First-principles data

spinel Mg2VO4, substitutional aluminum on the magnesium site, substituted fraction x = 1/8 / GGA-PBEsol / lattice constant a 8.297 Å / mean distance from the doped site to its 6 nearest neighbours 1.937 Å / change in volume per atom -1.100 %
MgSiO3 post-perovskite, substitutional chromium on the silicon site, substituted fraction x = 1/12 / HSE / lattice constant a 2.692 Å / lattice constant b 9.100 Å / lattice constant c 6.671 Å / mean distance from the doped site to its 6 nearest neighbours 1.888 Å / change in volume per atom 1.034 %
D024 TiPd3 (P63/mmc), Sb substituting for Pd (site 2 of 2), 1 in 36 / r²SCAN / lattice constant a 5.521 Å / lattice constant c 9.069 Å / mean distance from the doped site to its 12 nearest neighbours 2.825 Å / change in volume per atom 1.213 %
tetragonal Zn2OS (#122), substitutional selenium on the oxygen site, substituted fraction x = 1/10 / r²SCAN / lattice constant a 5.013 Å / lattice constant c 10.01 Å / mean distance from the doped site to its 4 nearest neighbours 2.380 Å / change in volume per atom 3.361 %
tetragonal MoGa3 (#136), substitutional lithium on the gallium site (3-fold site), substituted fraction x = 1/24 / r²SCAN / lattice constant a 6.497 Å / lattice constant c 7.322 Å / mean distance from the doped site to its 3 nearest neighbours 2.817 Å / change in volume per atom -0.283 %
monoclinic Ni2V2O7 (#12), substitutional sulfur on the oxygen site (2-fold site), substituted fraction x = 1/21 / r²SCAN / lattice constant a 6.556 Å / lattice constant b 8.457 Å / lattice constant c 4.910 Å / change in volume per atom 2.887 %
Y2GaSnGe (P21/m), Al substituting for Ga, 1 in 6 / r²SCAN / lattice constant a 4.244 Å / lattice constant b 8.667 Å / lattice constant c 6.333 Å / mean distance from the doped site to its 9 nearest neighbours 2.975 Å / change in volume per atom 0.289 %
tetragonal TiAu2 (#139), substitutional germanium on the titanium site, substituted fraction x = 1/9 / r²SCAN / lattice constant a 3.448 Å / lattice constant c 8.580 Å / mean distance from the doped site to its 10 nearest neighbours 2.840 Å / change in volume per atom 0.752 %
RbCdZrF7 (Cmcm), Bi substituting for Cd, 1 in 4 / r²SCAN / lattice constant a 6.867 Å / lattice constant b 11.19 Å / lattice constant c 8.694 Å / mean distance from the doped site to its 7 nearest neighbours 2.464 Å / change in volume per atom 3.522 %
monoclinic MnBiSe2I (#12), substitutional silicon on the bismuth site, 16.7% Si doping / r²SCAN (remark: not the ground state) / lattice constant a 13.54 Å / lattice constant b 4.070 Å / lattice constant c 10.26 Å / mean distance from the doped site to its 5 nearest neighbours 2.795 Å / change in volume per atom -0.161 %
CsClF6 (R-3m), Se substituting for Cl, 1 in 4 / r²SCAN / lattice constant a 5.685 Å / lattice constant c 15.15 Å / mean distance from the doped site to its 6 nearest neighbours 1.832 Å / change in volume per atom 0.684 %
monoclinic Nb2AsP (#5), substitutional zirconium on the niobium site (site 3 of 5), substituted fraction x = 1/16 / r²SCAN / lattice constant a 10.76 Å / lattice constant b 11.67 Å / lattice constant c 4.823 Å / mean distance from the doped site to its 6 nearest neighbours 2.641 Å / change in volume per atom 1.058 %
tetragonal CrPt2Pd (#123), substitutional nickel on the chromium site, substituted fraction x = 1/8 / r²SCAN / lattice constant a 3.894 Å / lattice constant c 3.877 Å / mean distance from the doped site to its 12 nearest neighbours 2.734 Å / change in volume per atom -0.262 %
cubic MoO2 (#225), substitutional fluorine on the oxygen site, substituted fraction x = 1/32 / r²SCAN / lattice constant a 4.929 Å / mean distance from the doped site to its 4 nearest neighbours 2.229 Å / change in volume per atom 0.317 %
ZnSn3O4, 2D form / GGA-PBEsol / lattice constant a 3.843 Å / mean distance to the nearest neighbour 2.147 Å / height between the outermost atoms 6.769 Å / mean distance from Zn to its 4 nearest neighbours 1.999 Å
monoclinic Cd2SnBr6 (#12) / r²SCAN+D3(BJ) / lattice constant a 17.22 Å / lattice constant b 4.074 Å / lattice constant c 8.029 Å
Mg2Hg3Zn2Te7 (P1) / r²SCAN / lattice constant a 4.532 Å / lattice constant b 10.11 Å / lattice constant c 11.10 Å
orthorhombic Y2Sc3In3N8 (#35) / r²SCAN / lattice constant a 6.648 Å / lattice constant b 9.241 Å / lattice constant c 6.623 Å
triclinic CoAgCu5 (#1) / r²SCAN / lattice constant a 3.658 Å / lattice constant b 4.513 Å / lattice constant c 5.794 Å
ZrSnSe4, 2D form / r²SCAN / lattice constant a 3.805 Å / lattice constant b 6.712 Å / height between the outermost atoms 3.151 Å
CaCl2, (101)-oriented film, approximately 14 Å thick / GGA-PBEsol / lattice constant a 6.344 Å / lattice constant b 7.573 Å / mean distance to the nearest neighbour 2.671 Å / height between the outermost atoms 12.39 Å
hexagonal TaV3Te8 (#187), substitutional antimony on the tellurium site (site 4 of 4), substituted fraction x = 1/24 / r²SCAN+D3(BJ) / lattice constant a 3.659 Å / lattice constant c 27.01 Å / mean distance from the doped site to its 3 nearest neighbours 2.788 Å / change in volume per atom 0.452 %
fluorite-type PtSn2 (#225), substitutional scandium on the tin site, substituted fraction x = 1/16 / r²SCAN / lattice constant a 6.460 Å / mean distance from the doped site to its 4 nearest neighbours 2.756 Å / change in volume per atom -0.952 %
orthorhombic Ta7In (#65), substitutional mercury on the indium site, 16.7% Hg doping / r²SCAN / lattice constant a 6.594 Å / lattice constant b 13.11 Å / lattice constant c 3.399 Å / mean distance from the doped site to its 14 nearest neighbours 3.114 Å / change in volume per atom -0.255 %